crystalline AlF$_{3}$ (R-3c), etch reaction AlF3(s) + HNMe2(g) → AlF2(NMe2)(g) + HF(g)
functional: ωB97M-V//r²SCAN+rVV10
remark: only r2SCAN+rVV10 has a lab check's verdict
overall reaction energy, normalised to the number of atoms removed: 4.12 eV